Simulation summary

Crystal  Space group  System  Theory  Remark  Result
monoclinic Ga2Mn2Y2B  #12  -  PET-OMat-S (machine-learned potential)  -  lowest optical-branch frequency at the BZ center (negative for an imaginary mode) 100.5 cm⁻¹
cubic AlPt2Ti  #225  -  PBEsol  -  lowest optical-branch frequency at the BZ center (negative for an imaginary mode) -47.07 cm⁻¹
TaAg6Al5  Cmmm  -  MACE-MPA-0 (machine-learned potential)  -  lowest optical-branch frequency at the BZ center (negative for an imaginary mode) -30.24 cm⁻¹
hexagonal GaRbAsH  #186  -  MACE-MPA-0+D3(BJ) (machine-learned potential)  -  lowest optical-branch frequency at the BZ center (negative for an imaginary mode) 46.55 cm⁻¹
monoclinic VTiCdO4  #8  -  MACE-MPA-0 (machine-learned potential)  -  lowest optical-branch frequency at the BZ center (negative for an imaginary mode) -58.57 cm⁻¹
tetragonal U2PN2  #139  -  MACE-MPA-0 (machine-learned potential)  -  lowest optical-branch frequency at the BZ center (negative for an imaginary mode) 102.9 cm⁻¹
tetragonal MnWCaP2  #119  -  PET-OMat-S (machine-learned potential)  doubtful: it relaxed to a cell whose proportions differ from the given one's by over 8%  lowest optical-branch frequency at the BZ center (negative for an imaginary mode) 122.6 cm⁻¹
monoclinic Mg2Fr4Se3O  #8  -  PET-MAD-S 1.6 (machine-learned potential)  -  lowest optical-branch frequency at the BZ center (negative for an imaginary mode) 11.43 cm⁻¹
tetragonal CoRh2Si  #139  -  PBEsol  -  lowest optical-branch frequency at the BZ center (negative for an imaginary mode) 111.0 cm⁻¹
rhombohedral ZnLaPS  #166  -  PET-MAD-S 1.6 (machine-learned potential)  -  lowest optical-branch frequency at the BZ center (negative for an imaginary mode) 47.92 cm⁻¹
trigonal Pt3MoSi5  #156  -  PET-OMat-S (machine-learned potential)  -  lowest optical-branch frequency at the BZ center (negative for an imaginary mode) 27.28 cm⁻¹
ZrFe2Sn  Fm-3m  -  WC  -  lowest optical-branch frequency at the BZ center (negative for an imaginary mode) 204.6 cm⁻¹
trigonal Al4SnNi7  #164  -  PBEsol  -  lowest optical-branch frequency at the BZ center (negative for an imaginary mode) 75.19 cm⁻¹
V4WCr3N4  Amm2  -  PBEsol  -  lowest optical-branch frequency at the BZ center (negative for an imaginary mode) 143.1 cm⁻¹
orthorhombic ZnHgCsSe2  #67  -  PBEsol  -  lowest optical-branch frequency at the BZ center (negative for an imaginary mode) -109.0 cm⁻¹
rhombohedral In6BAs7  #160  -  MACE-MPA-0 (machine-learned potential)  -  lowest optical-branch frequency at the BZ center (negative for an imaginary mode) 21.64 cm⁻¹
UPdGe  P-62m  -  SevenNet-0 (machine-learned potential)  -  lowest optical-branch frequency at the BZ center (negative for an imaginary mode) 34.72 cm⁻¹
monoclinic Al2InP2Sb  #8  -  HSE06  -  lowest optical-branch frequency at the BZ center (negative for an imaginary mode) 72.63 cm⁻¹
LaAuPb  P63mc  +2.25% shear strain between [1-100] and [0001]  PBEsol  -  lowest optical-branch frequency at the BZ center (negative for an imaginary mode) 54.93 cm⁻¹
cubic AlRuNbMg  #216  -  LDA  -  lowest optical-branch frequency at the BZ center (negative for an imaginary mode) 192.6 cm⁻¹
rhombohedral Pb2GeSi  #160  -  PET-MAD-S 1.6 (machine-learned potential)  -  lowest optical-branch frequency at the BZ center (negative for an imaginary mode) 21.31 cm⁻¹
cubic Zr4N  #221  -  PBEsol  -  lowest optical-branch frequency at the BZ center (negative for an imaginary mode) 166.1 cm⁻¹
VRuCoGa  P4mm  -  PET-OMat-S (machine-learned potential)  -  lowest optical-branch frequency at the BZ center (negative for an imaginary mode) 151.5 cm⁻¹
monoclinic ScLa5P6  #12  -  PET-OMAD-S (machine-learned potential)  -  lowest optical-branch frequency at the BZ center (negative for an imaginary mode) 76.50 cm⁻¹
orthorhombic Ru2DyBP  #63  -  MACE-MPA-0 (machine-learned potential)  -  lowest optical-branch frequency at the BZ center (negative for an imaginary mode) 82.67 cm⁻¹
TaW4MoC6  P3m1  -  PET-MAD-S 1.6 (machine-learned potential)  -  lowest optical-branch frequency at the BZ center (negative for an imaginary mode) 28.59 cm⁻¹
trigonal Ag2AuPd  #164  -  MACE-MPA-0 (machine-learned potential)  -  lowest optical-branch frequency at the BZ center (negative for an imaginary mode) 87.02 cm⁻¹
orthorhombic Fe13Ba2O22  #64  -  PET-OMat-S (machine-learned potential)  -  lowest optical-branch frequency at the BZ center (negative for an imaginary mode) 61.23 cm⁻¹
orthorhombic dinickel nitride  #60  -  SevenNet-0 (machine-learned potential)  doubtful: it relaxed to a cell whose proportions differ from the given one's by over 8%  lowest optical-branch frequency at the BZ center (negative for an imaginary mode) 52.27 cm⁻¹
tetragonal GaCuPd2  #123  -  HSE06  -  lowest optical-branch frequency at the BZ center (negative for an imaginary mode) 109.3 cm⁻¹
tetragonal Tl2TeCl4Br2  #139  -  PBEsol  -  lowest optical-branch frequency at the BZ center (negative for an imaginary mode) -51.72 cm⁻¹; ⟨ε∞⟩ 4.973; directionally averaged long-wavelength refractive index 2.230
Sn2CSi5  Cmm2  -  SevenNet-0 (machine-learned potential)  -  lowest optical-branch frequency at the BZ center (negative for an imaginary mode) 74.28 cm⁻¹